formula  symmetry  system  functional  remark  surface energy γ [J/m²]  experiment
trigonal LiHf2ZrRu2Ir3Al2Si  P3m1  (10-14) facet  r²SCAN  may be polar  2.21  -
La3AgSnS7  P63  (10-12) surface  r2SCAN+rVV10  -  0.82  -
NiCuZn2  P4/mmm  (102) surface, no spin  r²SCAN  -  1.40  -
monoclinic Be2NiMnAl2O8  P21/m  (10-1) facet  r2SCAN+U  -  1.94  -
V48Ga15BC15O  P1  (100) surface  r²SCAN  -  2.65  -
cubic Ta2Nb2WRe3  Pn-3m  (110) facet  r²SCAN  -  3.24  -
orthorhombic Ag2MoO4  Fddd  (101) facet  r²SCAN  -  0.35  -
tetragonal ThPt12  I4/mmm  (101) facet  PBEsol  -  1.58  -
TbMgAlTe4  Pnma  (100) surface  r2SCAN+rVV10  perhaps lowered by a distortion  0.62  -
IrBi2  P21/c  (001) surface  r²SCAN  -  0.86  -
cubic MgTi3N4  Pm-3m  (100) facet  r²SCAN  -  1.37  -
bixbyite-type Al2O3  -  (111) facet  r²SCAN  -  1.24  Al2O3 (phase not stated): mean surface energy 0.9 J/m²
monoclinic Na8CaZnW2N8  C2  (110) facet  r²SCAN  may be polar  0.95  -
WMoO6  R3m  (02-21) surface  r²SCAN  -  0.74  -
trigonal KIn2VN4  P3121  (10-10) facet  r²SCAN  -  1.40  -
triclinic TlLa16Ir15O48  P-1  (101) facet  r²SCAN  may be polar  1.27  -
tetragonal V6TcRh  I4/mmm  (103) facet  r²SCAN  -  3.27  -
monoclinic WMoTeSe3  Pm  (001) facet  r²SCAN  -  0.04  -
KMg3Pd(AsO4)3  C2/c  (10-1) surface  r²SCAN  -  0.77  -
Ba4Sb2Te  I-42d  (100) surface  r2SCAN+rVV10  may be polar  0.73  -
hexagonal BaPtGa  P-6m2  (11-22) facet  r²SCAN  -  0.65  -
trigonal AlZrTe2  P-3m1  (01-11) facet  r²SCAN  -  0.07  -
triclinic CsAgTe  P-1  (01-1) facet  r2SCAN+rVV10  -  0.26  -
cubic BaSrAlNbO6  F-43m  (211) facet  r²SCAN  -  1.40  -
orthorhombic Ba4Cu5Ag  Amm2  (001) facet  PBEsol  -  0.27  -
triclinic GdHg15Be4AsSe19  P1  (1-10) facet  r2SCAN+rVV10  -  0.34  -
cubic Bi2MgTe4  Fd-3m  (111) facet  r2SCAN+rVV10  -  0.39  -
Nb2SiC  P63/mmc  (10-12) surface  r²SCAN  -  2.40  -
chalcopyrite BeSnAs2  I-42d  (110) facet  r²SCAN  -  0.83  -
orthorhombic Na2AuAs  Cmcm  (310) facet  r²SCAN  -  0.58  -
PbBi  Cmcm  (010) surface  optB86b-vdW  -  0.36  -
monoclinic BeSnAsP  Cc  (110) facet  r²SCAN  may be polar  0.98  -